Computed values

Calculations on three-coordinated Si bonded to one Ge, one O and one Si near the interface of HfO₂/SiO₂ on Si₀.₇₅Ge₀.₂₅(001) biaxially strained to Si (0.6 Å into the Si0.75Ge0.25 from interface 1, the upper (001) face of Si0.75Ge0.25 against SiO2, total charge 0, reaction: Si-H + H2O → Si-OH + H2) with r²SCAN + harmonic transition-state theory (remark: one path at one site in one model; the products have a lower arrangement; only H's modes are counted, with one too many at the saddle; no tunnelling; not checked against measurements) yield a reverse-rate isotope ratio, H over D, at T = 125 °C of 0.5 and a reverse-rate isotope ratio, H over D, at T = 400 °C of 0.8.
With PBE0-D3(BJ)//ωB97X-D3(BJ), we obtain for the gas-phase dissociation InCl3(NHMe2) → InCl3 + HNMe2 (remark: not checked against measurements) a bond dissociation energy at 0 K of 1.48 eV.
With HSE06, we obtain for interstitial Cu in rutile MgF2 [P42/mnm] a closest copper–fluorine distance, charge state +2 of 1.83 Å, a closest copper–fluorine distance, charge state +1 of 1.91 Å and a closest copper–fluorine distance, charge state -1 of 2.39 Å.
Calculations on the band of the O-H stretch of hydrogen-bonded OH bonded to Si (the lower in wavenumber of 2 such; one mode per cell) at the reacting site before the step O-H* + O-SiH3* → (O)2SiH2* + H2 (earlier: SiH3(NiPr2) binds at O-H and loses NiPr2 as HNiPr2) on SiO₂ (amorphous, surface OH: 4.1 nm⁻²) (A_cell = 1.5 nm²) with rev-vdW-DF2 (remark: not checked against measurements; one small patch, and a learned potential made the glass) yield a surface-normal component of the infrared intensity per cell of 0.0 km/mol.
Calculations on a bilayer of PtSSe (S-Pt-Se from the bottom) on H-MoTe2 in AbA CaB stacking (anion positions in capital letters, lowest plane first, strained to remove the lattice mismatch) with HSE06-D3(BJ) on r²SCAN+rVV10 geometries (remark: not checked against measurements) yield an out-of-plane potential difference (top minus bottom, in vacuum) of 584.3 mV.
Calculations on an initially bare In₂O₃(111) slab in the bixbyite structure with 0.6 O/nm² removed and 2 Cl added in place of each (A = 1.78 nm² per surface cell) with r²SCAN+rVV10 yield a mean net atomic charge (Bader) of added Cl with 2 In neighbors of -0.67 e and a mean Cl-In bond length for added Cl bonded to 2 In of 2.674 Å.
Calculations on vacancy-compensated Cd-doped Hf₀.₅Zr₀.₅O₂ (monoclinic, P21/c) with 6.25% Cd on cation sites and 3.12% vacancies on O sites (cell and ions relaxed to zero stress, single Hf₁₅Zr₁₅Cd₂O₆₂ SQS cell) with r²SCAN (remark: not checked against measurements) yield a ΔE relative to the polar Pca2_1 phase of -49.1 meV per formula unit.
With PBEsol + harmonic transition-state theory on rescaled r²SCAN geometries and vibrations, we obtain for N interstitial migration in titanium aluminide [#123] (along [001], the slowest diffusion direction) (remark: not checked against measurements; run without spin, though r2SCAN would give the crystal moments; reaching this path from the most stable site may cost more) a log10 of the diffusion coefficient in m²/s at 100 °C of -40.0, a log10 of the diffusion coefficient in m²/s at 400 °C of -24.7, a log10 of the diffusion coefficient in m²/s at 800 °C of -17.5, a diffusion Ea (local Arrhenius slope, 400 °C) of 2.55 eV and a log10 D0 (D0 in m²/s, T = 400 °C) of -5.5.
Calculations on gaseous In(SH) (name: (sulfanyl)indium) with CCSD(T)//ωB97X-D3(BJ) (remark: not checked against measurements) yield a vertical IE of 8.57 eV, an adiabatic ionization potential of 8.57 eV, a vertical electron affinity (VEA) of 0.37 eV, an adiabatic EA of 0.45 eV and a vertical detachment energy of the anion of 0.48 eV.
With rev-vdW-DF2, we obtain for RhCl3 adsorbed on Rh(111) (remark: some starts fell apart, so it may be short-lived) a shortest bond from adsorbate Rh to surface Rh of 2.53 Å, a shortest Cl-Rh distance (adsorbate Cl, surface Rh) of 2.36 Å and a maximum Rh-Cl bond length within the adsorbate of 2.50 Å.
With r²SCAN+rVV10 on r²SCAN geometries, we obtain for calcium interstitial in amorphous Si₄O₅N₂ (mean over the most stable site of each cell) (remark: not checked against measurements; a learned potential made the glass) an ε(2+/0) − Ev of 2.02 eV.
With PBEsol ΔSCF on r²SCAN geometries, we obtain for the F-Al pair (Fᵢ–Al_Ga) in IGZO [#10] (Ga and Zn ordered in rows, charge -1, atom: Al with 1 F at 1.82 Å and 5 O at 1.87 to 2.09 Å, part of the defect) (remark: such values missed their lab check, which had only other elements) an Al 2p XPS chemical shift vs. Al on the Ga site (q = 0) of -0.29 eV.
With r²SCAN+rVV10 with HSE06 band edges + a hydrogenic model with r²SCAN's band mass, we obtain for an interstitial Mg atom (Mgᵢ) in wurtzite cadmium sulfide (growth conditions chosen to minimise the dopant's formation energy, Mg chemical potential -1.83 eV referenced to the element) (remark: a lower state may be missing; not checked against measurements) a formation energy at the VBM for charge state +1 of 0.64 eV and a formation energy at the VBM for charge state 0 of 2.83 eV.
With LDA on r²SCAN geometries, we obtain for slip by 1/2[1-10] on (111) in silicon [#227] (shuffle plane, p-type with a carrier density of 2×10²⁰ cm⁻³) (remark: not checked against measurements) an unstable stacking-fault energy, relaxed only along the normal of 1488 mJ/m².
Calculations on a free-standing (001) film of 6 cation layers cut from polar orthorhombic (Pca21) HfO2 (polar axis c, with 2 × (F⁻ added on the positive face and O replaced by F on the negative face) per 26 Å² cell, faces named by its polarization as cut) with r²SCAN+rVV10 (remark: not checked against measurements; the film left that phase as it relaxed, and what it became depends on the search) yield a mean bond distance from F to its 2 nearest-neighbor cations at the surface the polarization points toward of 2.13 Å, a mean QTAIM charge of F with 2 nearest-neighbour cations at the polarisation's positive face of -0.75 e, a mean bond distance from O to its 2 nearest-neighbor cations at the surface the polarization points toward of 1.96 Å, a mean QTAIM charge of O with 2 nearest-neighbour cations at the polarisation's positive face of -1.23 e, a mean bond distance from O to its 3 nearest-neighbor cations at the surface the polarization points toward of 2.09 Å and a mean QTAIM charge of O with 3 nearest-neighbour cations at the polarisation's positive face of -1.30 e.
Calculations on the isolated neutral Zn–Hf diatomic system (for the lowest-energy unrestricted determinant found) with scalar-relativistic r²SCAN yield a 2M_S at R = 0.9 Å of 4, a 2M_S at R = 1 Å of 4, a 2M_S at R = 1.1 Å of 4, a 2M_S at R = 1.2 Å of 4, a 2M_S at R = 1.3 Å of 4 and a 2M_S at R = 1.4 Å of 4.
With r²SCAN+rVV10, we obtain for a short-circuited Pt(001)/BaTiO₃(001)/Pt(001) capacitor with a tetragonal P4mm film (17 cation planes thick, ending in TiO2, at -2% biaxial strain, fcc Pt strained to fit the film, abrupt single-domain model, planes counted from the interface that the polarization points away from) (remark: not checked against measurements) a layer-resolved density of states at EF for cation layer 7 of 2.8e-05 per eV per cation, a layer-resolved density of states at EF for cation layer 8 of 1.6e-06 per eV per cation, a layer-resolved density of states at EF for cation layer 9 of 0.00019 per eV per cation, a layer-resolved density of states at EF for cation layer 10 of 2.1e-05 per eV per cation, a layer-resolved density of states at EF for cation layer 11 of 0.0032 per eV per cation and a layer-resolved density of states at EF for cation layer 12 of 0.00024 per eV per cation.
Calculations on the reaction [C4H12NSi]* + Mo(CO)6 → [C4H12NSi]Mo(CO)5* + CO at a full inhibitor layer of bis(dimethylamino)dimethylsilane (bound by SiMe2(NMe2)2 + H* → SiC4H12N* + C2H7N; 1.8 per nm²), less one molecule per cell, on amorphous Al2O3 with 7.2 OH per nm² (1.11 nm² cell) with rev-vdW-DF2//r²SCAN+rVV10 (remark: not checked against measurements; one patch of a glass that a learned potential made; the slab has a lower form) yield an ETS relative to the separated reactants of 0.99 eV, an ETS − EIS, with the adsorbed state as initial state (IS) of 1.62 eV, a ΔEr for forming the adsorbed products from the non-interacting reactants of 0.38 eV and a ΔE, separated reactants → separated products of 0.44 eV.
With optB88-vdW//rev-vdW-DF2, we obtain for the CO adsorbate on a tetragonal MoSi₂(112) slab with Si termination and a pre-existing Cl adlayer of 2.4 atoms nm⁻² (lateral cell area: 1.65 nm²) (remark: the same calculation in rev-vdW-DF2 missed its lab check on clean surfaces) an adsorption energy, with more negative values meaning stronger binding of -1.01 eV.
Calculations on tetrakis(dimethylamido)hafnium adsorbed on a full inhibitor layer of aniline (bound by aniline → C6H6N* + ½ H2; 4.3 per nm²) on clean NiAl(110) surface (slab cell with a surface area of 0.92 nm²) with transition-state theory on optB88-vdW//r²SCAN+rVV10 (remark: not checked against measurements; with estimated vibrations) yield an Arrhenius desorption activation energy of the intact molecule at 250 °C of 0.90 eV, a lg(k_des/s⁻¹), molecular desorption, T = 150 °C of 8.4, a lg(k_des/s⁻¹), molecular desorption, T = 250 °C of 10.4 and a lg(k_des/s⁻¹), molecular desorption, T = 350 °C of 11.8.
Calculations on the gas-phase dissociative ionization e⁻ + C2H6 → CH3⁺ + CH3 + 2 e⁻ (parent molecule: ethane) with r²SCAN-D4//ωB97X-D3(BJ) yield an Eth (thermochemical, 0 K) of 13.61 eV.
With RPBE//rev-vdW-DF2, we obtain for skutterudite rhodium triphosphide (remark: not checked against measurements) a formation free energy at 200 °C with harmonic phonons, referenced to solid Rh and black phosphorus of -0.570 eV atom⁻¹, a formation free energy at 300 °C with harmonic phonons, referenced to solid Rh and black phosphorus of -0.564 eV atom⁻¹ and a formation free energy at 400 °C with harmonic phonons, referenced to solid Rh and black phosphorus of -0.557 eV atom⁻¹.
Calculations on the (012) surface plane of Rh₂Si [#62] (outer planes as cut: Si/Si/Rh/Rh at depths of 0.0/0.2/0.4/0.5 Å, axes: 5.5 × 3.9 × 7.4 Å) with RPBE//rev-vdW-DF2 (remark: not checked against measurements) yield a surface energy γ (at mid-range chemical potentials) of 1.84 J m-2.
With r²SCAN, we obtain for an O vacancy near the interface of orthorhombic Hf₀.₅Zr₀.₅O₂(100) on amorphous SiO₂ (0.7 Å into the orthorhombic Hf0.5Zr0.5O2 from interface 1, total charge 0, reaction: the O vacancy + H2 → 2 H on its cations) (remark: one path at one site in one model; the H2 is bound to the site; a doubtful saddle; no saddle lies above both ends; more than one step, with one saddle converged; not checked against measurements) an activation energy for the reverse reaction, Ea,r of 2.00 eV.